compound	symmetry	system	theory	remark	result	experiment
K2CP2	C2/m	-	HSE06	-	mean first-shell distance at the P site 1.643 angstrom	-
LuSeO3F	P-1	-	MN15	-	calculated lowest direct band-gap energy E_dir 7.314 eV; median of the optical transition energies 12.93 eV	-
CaSnS3	Cmcm	-	PET-MAD-S 1.6 (machine-learned potential)	-	volume 21.7 Å3/atom	-
Ti4AuIn3	P4/mmm	-	HSE06	-	calculated energy gap 0.00 eV	-
AgAu	R-3m	-	PBEsol	-	volume 16.8 Å3/atom	-
Al6Se5S	P3m1	-3% biaxial strain parallel to (0001)	HSE06+D3	-	lattice strain perpendicular to the (0001) planes 1.524 %	-
Pb2CdSnS4	R3m	in the unit cell of Pb2CdSnSe4	HSE06	-	calculated lowest direct band-gap energy E_dir 1.558 eV	-
VSn2Pt2S10	P-3m1	-	r²SCAN+D3(BJ)	-	maximum atom-resolved spin moment 1.395 μB	-
Cr2TiTe2Se2	Cm	uniaxial strain ∥ [100]: -1.5%, transverse dimensions constant	r2SCAN	-	net spin moment 1.12 μ_B/atom	-
KSbCl4	C2/m	-	HSE06+D3(BJ)	-	calculated energy gap 2.54 eV	-
Au2GeSe3	Cmc21	+1.5% biaxial strain parallel to (100)	SevenNet-l3i5+D3(BJ) (machine-learned potential)	-	volume 24.4 Å3/atom	-
CoAl2	Fm-3m	-	HSE06	-	volume 14.5 Å3/atom	-
AuCl3	P21/c	(001) in-plane biaxial strain of +2.25%, no out-of-plane cell relaxation	HSE06+D3(BJ)	-	calculated energy gap 2.42 eV	-
Hf6ZrTiN2	P4/mmm	P4/mmm configuration, 33% heteroatomic pairs	PET-OMat-S (machine-learned potential)	-	volume 18.0 Å3/atom	-
stannite Cu2ZnSiTe4	I-42m	+1.5% biaxial strain parallel to (110)	B3LYP	-	calculated lowest direct band-gap energy E_dir 1.309 eV	unstrained Cu2ZnSiTe4 (stannite, I-42m): band gap = 1.47 eV (300 K, direct)
Sr2BiI	P4/mmm	-	PET-OMat-S (machine-learned potential)	-	bulk modulus 25 GPa	-
Fe3SnTe2	P63/mmc	-	r²SCAN+rVV10	-	ΔE_f 0.05 eV/atom	-
TiBi	P63/mmc	relaxed from the NiAs structure type	optB88-vdW	doubtful: it includes the strain energy of another functional's geometry	ΔE relative to the CsCl-type structure -219.0 meV per atom	-
PdSeBr	C2/m	-	HLE16	-	harmonic average of the effective mass of holes over crystal directions 1.800 m₀	-
wurtzite MgTe	-	-	GLLB-SC	-	calculated energy gap 4.63 eV	band gap = 3.49 eV (β, wurtzite, direct)
Sc2NiCu2	I4/mmm	-	MACE-MPA-0 (machine-learned potential)	-	softest optical mode frequency at q = 0 (negative if unstable) 109.9 1/cm	-
Zr2AgAuZn4	Amm2	-	SOGGA	-	volume 16.4 Å3/atom	-
Cu2Ge2SSe3	I4/mmm	P = 4 GPa	r2SCAN	-	reflectance at 589 nm 57.31 %; real part of the complex refractive index at 589 nm 3.478; extinction coefficient at 589 nm 3.541; real part of the complex refractive index at 193 nm 1.292; extinction coefficient at 193 nm 1.880	-
Tl2VSCl5	I4mm	+1% biaxial strain parallel to (001)	LAK	doubtful: the result may owe much to the strain of another method's geometry	calculated energy gap 1.08 eV	-